We ran r2SCAN+rVV10 on monoclinic NH<sub>4</sub>CN<sub>7</sub> in P2<sub>1</sub> and found that its formation energy is 0.13 eV per atom.